Simulation summary

RuCoPtNi (Pmmm) by DFT-PBE (remark: not the ground state; doubtful: it includes the strain energy of another functional's geometry) => ΔH_f 0.1 eV/atom
TaVMoSi6 (P2) by DFT-PBE => ΔH_f -0.5 eV/atom
TiMo (Cmme) by DFT-PBE => ΔH_f 0.0 eV/atom
Co3PdGeSi3 (R3) by DFT-PBEsol (remark: doubtful: it includes the strain energy of another functional's geometry) => ΔH_f -0.5 eV/atom
GaSi11 (Cm) by DFT-PBEsol => ΔH_f 0.2 eV/atom
TiPtPd2Si4 (Pm) by DFT-PBEsol => ΔH_f -0.6 eV/atom
TiW (R-3m) by DFT-r2SCAN => ΔH_f 0.3 eV/atom
RuIr (P-6m2) by DFT-PBEsol => ΔH_f 0.0 eV/atom
Pb2Hg3Te5 (I-4m2) by DFT-PBEsol => ΔH_f -0.1 eV/atom
Hg4S2SeTe (P3m1), P3m1 ordering, 20% unlike pairs by DFT-PBE (remark: doubtful: it includes the strain energy of another functional's geometry) => ΔH_f -0.2 eV/atom
Ga2InAsSb2 (I-4m2) by DFT-PBEsol => ΔH_f 0.0 eV/atom
WCrO6 (P4/mmm) by DFT-PBE => ΔH_f -1.6 eV/atom
RuSi (P63/mmc), initial structure: wurtzite by PET-OMat-S (machine-learned potential) => ΔH_f 0.0 eV/atom [expt.: RuSi (phase not stated): formation enthalpy = -0.43581 eV/atom]
Dy5V3C (Cmcm) by DFT-PBE => ΔH_f 0.3 eV/atom
WMo3SeTe7 (Pm) by PET-MAD-S 1.6 (machine-learned potential) (remark: doubtful: it includes the strain energy of another functional's geometry) => ΔH_f -0.3 eV/atom
Y2Mn2AlB2 (C2/c) by DFT-PBE => ΔH_f -0.3 eV/atom
In3GaN4 (P3m1) by optB88-vdW => ΔH_f -0.2 eV/atom
PbGe15 (P3m1) by PET-OMat-S (machine-learned potential) => ΔH_f 0.1 eV/atom
MnPtNi2 (Cmmm) by MACE-MPA-0 (machine-learned potential) (remark: not the ground state) => ΔH_f -0.2 eV/atom
SnHg3Se2Te2 (Pm) by DFT (LDA) (remark: doubtful: it includes the strain energy of another functional's geometry) => ΔH_f -0.2 eV/atom
AgCuNiSn (F-43m) by DFT (LDA) (remark: doubtful: it includes the strain energy of another functional's geometry) => ΔH_f 0.1 eV/atom
HfTi5N6 (P-1) by MACE-MPA-0 (machine-learned potential) => ΔH_f -1.8 eV/atom
ZrNb3Si4 (Pm) by DFT-PBE => ΔH_f -0.6 eV/atom
Ba2ZrTiO6 (P4/mmm) by DFT-PBEsol => ΔH_f -3.3 eV/atom
6H-SiC, input structure in space group P63mc by r2SCAN+D4 (remark: doubtful: it includes the strain energy of another functional's geometry) => ΔH_f -0.4 eV/atom [expt.: formation enthalpy = -65.2 kJ/mol (6H, 298 K)]
HfNbCr2Al2C2 (P3m1) by SevenNet-l3i5 (machine-learned potential) => ΔH_f -0.3 eV/atom
TaWSe8 (P422) by DFT-PBE => ΔH_f -0.3 eV/atom
TiV3Co4Si4 (Pm) by DFT-PBEsol => ΔH_f -0.7 eV/atom
Ba2O3 (I41md) by DFT-PBE => ΔH_f -2.1 eV/atom
HfSi2O6 (C222) by DFT-PBE => ΔH_f -2.9 eV/atom
AlBNSb (P3m1) by DFT (LDA) => ΔH_f -0.3 eV/atom
Ru2PtNiAl4 (R-3m) by PET-OMat-S (machine-learned potential) => ΔH_f -0.8 eV/atom